Computed values

Compound & Symmetry & Theory & Remark & ω_max(Γ) [cm⁻¹] \\
\hline
tetragonal Ag4 Al5 & I4/mmm, #139 & GGA-PBEsol & without LO-TO splitting & 271 \\
MnPd4 & I4/m & PET-OMat-S (machine-learned potential) & not the ground state; without LO-TO splitting & 193 \\
trigonal Cd2 Mg1 S1 Te2 & P3m1, #156 & PET-MAD-S 1.6+D3(BJ) (machine-learned potential) & without LO-TO splitting & 295 \\
orthorhombic Au2 Mn1 Sn6 & Immm, #71 & GGA-PBEsol & without LO-TO splitting & 190 \\
tetragonal La1 Pd1 Si1 & I4₁md, #109 & PET-OMAD-S (machine-learned potential) & without LO-TO splitting & 306 \\
Hf2Zr3C5 & C2/m & GGA-PBEsol & without LO-TO splitting & 649 \\
tetragonal Ga3 Zr5 & I4/mcm, #140 & PET-OMAD-S (machine-learned potential) & without LO-TO splitting & 237 \\
tetragonal B1 Cr1 Zr1 & P4/nmm, #129 & LDA & without LO-TO splitting & 561 \\
hexagonal Ga3 Ir1 Y2 & P6₃/mmc, #194 & MACE-MPA-0 (machine-learned potential) & without LO-TO splitting & 222 \\
rhombohedral K1 Rh1 Te2 & R3m, #160 & GGA-PBEsol & without LO-TO splitting & 203 \\
tetragonal Fe1 Ru2 V5 & I4/mmm, #139 & SevenNet-0 (machine-learned potential) & without LO-TO splitting & 286 \\
tetragonal In1 Y2 Zn1 & P4/mmm, #123 & GGA-PBEsol & without LO-TO splitting & 156 \\